compound & symmetry & case & method & remark & substitution energy [eV] \\
\hline
AlAsSiS & - & Ga substitutional on Al in a sheet, 1 in every 12 substituted & r2SCAN meta-GGA & - & 0.52 \\
monoclinic Li$_{6}$S$_{2}$Se & C2/m, monoclinic & P substitutional on S, 1 in every 8 substituted & DFT (PBEsol) & - & 3.49 \\
cubic Ga$_{4}$Cu$_{4}$Ca$_{3}$ & I-43m, cubic & Zn substitutional on Cu, 1 in every 16 substituted & PET-OMAD-S (machine-learned potential) & - & 0.06 \\
monoclinic Y$_{6}$Se$_{2}$S$_{3}$ & C2/m, monoclinic & Lu substitutional on Y (next to 6 S), 1 in every 18 substituted & PET-OMat-S (machine-learned potential) & - & 0.30 \\
Ti3Mn8Ga & P3m1 & Hf substituting for Ti (next to 12 Mn and 4 Ti), 1 in 9 & r2SCAN+rVV10+SOC & - & 0.18 \\
trigonal Pd$_{2}$PtY$_{3}$Mg$_{3}$ & P31m, trigonal & Sn substitutional on Mg, 1 in every 9 substituted & MS0 & doubtful: it includes the strain energy of another functional's geometry & -0.91 \\
rhombohedral HgCd$_{6}$S$_{4}$Se$_{3}$ & R3m, rhombohedral & In substitutional on Cd (site 4 of 6), 1 in every 18 substituted & DFT (PBEsol) & - & 0.61 \\
tetragonal SnS$_{2}$ (tin disulfide) & I-42d, tetragonal & Sb substitutional on Sn, 1 in every 10 substituted & PBEsol+D3 & doubtful: it includes the strain energy of another functional's geometry & 1.65 \\